Computed values

Crystal & Symmetry & System & Functional & Remark & Engineering tensile strain at the peak stress [%] \\
\hline
scandium trialuminide (Al3Sc) & Pm-3m & L1_2 phase, under uniaxial tensile stress along [210] & PBEsol & not checked against measurements & 17.5 \\
iron monoaluminide (FeAl) & Pm-3m & under uniaxial tension along [100], all other stress components relaxed & PBEsol & not checked against measurements; in r2SCAN an instability sets in before the peak & 15 \\
zirconium diboride (ZrB2) & P6/mmm & AlB2 prototype, [2-1-10] tensile loading, all other stresses zero & RPBE & not checked against measurements; in r2SCAN an instability sets in before the peak & 25 \\
silicon nitride (Si3N4) & P31c & α-Si3N4-type structure, pulled along [10-10], all other stress components zero & RPBE & not checked against measurements & 16.9 \\